First-principles data

Formula	Space group	System	Method	Length of the defect's C-C bond [Å]
4H-SiC	P63mc	Ga on Si's site next to interstitial C, 4H polytype, charge +1, Cs symmetry	RPBE at r²SCAN's lattice	1.263